Simulation summary

Q: What does HSE06 on r2SCAN+rVV10 geometries give for rutile TiO$_{2}$ ((101) film clamped to the lattice of SnO2, space group Pc) (remark: not checked against measurements)?
A: The calculated bandgap is 3.70 eV.

Q: What does DFT (LDA) give for wurtzite-structure GaN with 16.7% of its cation sites occupied by Sc ((0001) film, -2% epitaxial strain, one Ga$_{40}$Sc$_{8}$N$_{48}$ SQS supercell, single-domain state) (remark: the same calculation in r2SCAN+rVV10 missed its lab check)?
A: The piezoelectric strain coefficient d$_{33}$,f of a clamped thin film, normal to the film plane is 2.20 pm/V.

Q: What does DFT (r2SCAN) give for self-trapped holes (a peroxide at charge +2) in amorphous In-Ga-Zn oxide (In:Ga:Zn = 4:1:1) (on atoms within a few Å of an O site at the top of the valence band, originally bonded to Zn at 1.92 Å, Zn at 1.92 Å, In at 2.04 Å) (remark: a learned potential made the glass; not checked against measurements, and a related check on crystals missed; a single hole may be bound too weakly; one site in one model; includes a lasting rearrangement of the glass)?
A: The correlation energy U is -0.23 eV.

Task: estimate the r2SCAN+rVV10//rev-vdW-DF2 result for zinc-blende CuCl [F-43m] (remark: not checked against measurements; has imaginary modes).
Answer: harmonic formation enthalpy at 298 K relative to solid Cu and gaseous Cl$_{2}$ at 1 bar -0.574 eV per atom